Calculated properties

transition-state theory on rev-vdW-DF2//r2SCAN+rVV10 run on pristine TiN(100), MoO2Br2 adsorbed, A = 1.16 nm² per cell (remark: not checked against measurements) finished: Arrhenius activation energy for molecular desorption (250 °C) = 4.05 eV, log10(k_des/s⁻¹) for molecular desorption at 150 °C = -29.5, log10(k_des/s⁻¹) for molecular desorption at 250 °C = -20.3, log10(k_des/s⁻¹) for molecular desorption at 350 °C = -14.0, log10(k_des/s⁻¹) for molecular desorption at 450 °C = -9.5
HISS run on baddeleyite-type hafnium oxide, Ru_i defect, net magnetization 2 μB (q = +2), 1 μB (q = +1) (remark: the spin is unsure; such values missed their lab check) finished: full width at half maximum of the emission band at 0 K for electron capture at charge +2 = 0.53 eV
r2SCAN-D4//ωB97X-D3(BJ) run on gas-phase dissociative electron attachment e⁻ + RuCpMe → RuCp⁻ + CH3 (remark: not checked against measurements; a ground state's spin is unsure) finished: thermochemical threshold E_th(0 K) = 2.21 eV
RPBE+D4 run on interstitial N at the coincidence interface of NiAl(110) with two sheets of graphene, 1 solute atom/1.04 nm², supercell matching 9:20 surface cells, rotation θ = 30°, ε(graphene) = 0.8%, -1.2% (remark: not checked against measurements; an idealized interface, with no sites tried inside the graphene) finished: segregation energy of the most favorable segregation site, with respect to an interstitial site in bulk NiAl (negative for binding) = -1.63 eV